Computed values

At the PBE0 level, the silicon–calcium complex (Si_Hf–Ca_Hf) in m-HfO2 (remark: the host may rearrange around Ca_Hf–Si_Hf(0); the host may rearrange around Ca_Hf(0)) shows a binding energy of the complex ((Ca_Hf–Si_Hf)[0] formed from Ca_Hf[0] + Si_Hf[0], energy cost of separating the pair) of 1.41 eV.
At the hybrid DFT (HSE06) level, the yttrium–lanthanum complex (Y_Zr–La_Zr) in monoclinic O2Zr (remark: the host may rearrange around La_Zr–Y_Zr(+1); the host may rearrange around La_Zr(+1)) shows a binding energy of the complex ((La_Zr–Y_Zr)[+1] formed from La_Zr[+1] + Y_Zr[0], energy cost of separating the pair) of 0.93 eV.
According to hybrid DFT (HSE06), the arsenic–arsenic complex (As_Si–As_Si) in alpha-quartz O2Si (remark: the host may rearrange around As_Si–As_Si(-2)) has a binding energy of the complex (Fermi level at the conduction band minimum, energy cost of separating the pair) of 0.53 eV.
At the PBE0 level, the tungsten–fluorine complex (W_Hf–F_O) in ordered Hf0.5Zr0.5O2 in Pc (atomically ordered alloy) (remark: some electrons of F_O–W_Hf(-2) may be the host's own; some electrons of W_Hf(-3) may be the host's own) shows a binding energy of the complex ((F_O–W_Hf)[-2] formed from F_O[+1] + W_Hf[-3], energy cost of separating the pair) of 0.72 eV.